Computed values

According to r2SCAN, Au<sub>2</sub>Ca<sub>4</sub>O in P2<sub>1</sub>/m has a calculated band gap of 0.00 eV.